Calculated properties

## triclinic Sr6MnIn(BO3)6 in P-1
r²SCAN+U results
stiffness matrix element C24: 13.5 GPa
stiffness matrix element C25: 7.3 GPa
stiffness matrix element C26: -1.1 GPa
stiffness matrix element C34: 7.2 GPa
stiffness matrix element C35: 18.1 GPa
stiffness matrix element C36: 4.2 GPa

## orthorhombic Ba2Ta2O7 in Cmcm
GW (G₀W₀@r²SCAN) results
calculated band gap: 5.0 eV

## monoclinic InGa2As3 in Cc
r²SCAN+rVV10 results
per-atom electron population of the occupied In(5s) states: 1.0
In 5s-band center vs. VBM (occupied states): -5.90 eV
per-atom electron population of the occupied In(5p) states: 1.7
per-atom electron population of the occupied Ga(4s) states: 1.1
Ga 4s-band center vs. VBM (occupied states): -7.03 eV
per-atom electron population of the occupied Ga(4p) states: 1.8

## trigonal Cs3BaCa2H9 in P-3m1
r2SCAN results
ΔHf: -0.5 eV per atom